Computed values

La2Ir4ZnSb3 in P-4m2; r2SCAN; bulk modulus B0 145 GPa
Mg2NiO4 in Imma; r2SCAN+U; bulk modulus B0 160 GPa
AsP2 in C2/m; r2SCAN+rVV10; bulk modulus B0 25 GPa
MnV3S8 in P6_3mc; r2SCAN; bulk modulus B0 59 GPa
La2AuGe in P2_1/m; r2SCAN; bulk modulus B0 64 GPa
La4PSeS2 in P2/m; r2SCAN+rVV10; bulk modulus B0 81 GPa
BaHf(AsO4)2 in C2/m; r2SCAN; bulk modulus B0 53 GPa
Ti10CuSn6 in P-31m; r2SCAN; bulk modulus B0 112 GPa
Ca2Ni4SbAs3 in P-4m2; r2SCAN; bulk modulus B0 104 GPa
europium polonide in Fm-3m; r2SCAN+rVV10; bulk modulus B0 34 GPa
CaCu5-type LaCu5 in P6/mmm; r2SCAN; bulk modulus B0 108 GPa
Ti5Si2As in I4/mcm; r2SCAN; bulk modulus B0 147 GPa